Computed values

| compound | symmetry | case | method | average volume per atom [A^3/atom] |
|---|---|---|---|---|
| monoclinic ordered Mg$_{0.2}$Cd$_{0.6}$Zn$_{0.2}$S$_{0.6}$Se$_{0.4}$ | No. 8 | Cm configuration, 42% heteroatomic pairs | HSE | 25.0 |
| trigonal Sn$_{5}$SiGe$_{6}$ | No. 156 | - | AM05 | 27.7 |